- BiOBr on MoO3: r2SCAN+rVV10 binding energy per unit area 8.02 meV Å⁻², interlayer distance 3.01 Å, potential step due to the interface dipole 0.00816 eV
- PtY/a-HfSiO₄ stack: r2SCAN (remark: a learned potential made the glass) Φm of the separated electrode 2.91 eV, unrelaxed W_sep 1.82 J m⁻²
- orthorhombic GeSe(100)/trigonal SiO₂(01-11) stack: r2SCAN+rVV10 d_min (film–substrate) 1.84 Å
- TiAl(101)/rhombohedral trifluoride-structured AlF₃(01−12): r2SCAN+rVV10 (remark: this method failed a lab check: a work of adhesion's change between two substrates) ideal work of separation (W_sep) 0.850 J m⁻², work of adhesion Wad (at most 2γ_metal) 0.848 J m⁻², contact angle θ 126 deg
- Pt3Ge2 (Cmcm): r2SCAN formation energy from the elements -0.43 eV atom⁻¹
- orthorhombic Y₄C₅(100)/cubic Li₂S(110) stack: r2SCAN+rVV10 d_min (film–substrate) 2.19 Å, interface dipole potential step ΔV 0.210 eV
- Fm-3m Cu(110) on R-3m TlBiS2(0001): r2SCAN+rVV10 (remark: this method failed a lab check: work of separation) separation work 0.632 J m⁻²
- Y₂Ti₂Cu₂O (I4/mmm, tetragonal): r2SCAN (remark: the crystal is unstable) exothermicity of the reaction with Mg(s) 0.55 eV per Mg atom
- cubic Ca(100)/tetragonal Cu₂HgGeS₄(001): r2SCAN+rVV10 with HSE06 band edges (remark: this method failed a lab check: a barrier's change between two metals on one substrate) ΦBn 0.0186 eV, ΦBp 1.06 eV
- Sr₂Cd₂SbAsF₂ (Pmma, orthorhombic): an optimally tuned hybrid (PBE-based) tuned short-range exact-exchange mixing parameter 24.5 %, spatial spread of the Wannier orbital on which the hybrid functional is tuned 4.32 Å²
- ScHf₃N₄ (Pm-3m, cubic): r2SCAN calculated band gap 0.00 eV
- cubic CoSi₂(111)/trigonal CaO₂H₂(0001) stack: r2SCAN+rVV10 (remark: this method failed a lab check: work of separation) separation work 0.371 J m⁻²
- tetragonal MgF₂(101)/orthorhombic PtF₄(110) stack, coincidence cell 3: r2SCAN+rVV10 separation work 0.783 J m⁻², d_min (film–substrate) 1.95 Å, interface dipole potential step ΔV -0.917 eV
- tetragonal WSi₂(101)/cubic CrN(100) stack: r2SCAN+rVV10 d_min (film–substrate) 1.81 Å, interface dipole potential step ΔV 1.16 eV
- cubic LiF(100)/orthorhombic Bi₂GeO₅(100) heterointerface, coincidence cell 2: r2SCAN+rVV10 with HSE06 band edges barrier height for holes going from LiF to Bi₂GeO₅ -1.87 eV, barrier height for electrons going from Bi₂GeO₅ to LiF 6.45 eV
- HfTi4C5 (I4/mmm): r2SCAN density 6.70 g/cm^3, formation energy ΔEcp relative to the most competing phases 41 meV atom⁻¹, cohesive energy 7.28 eV atom⁻¹, N(EF) 0.12 per eV per atom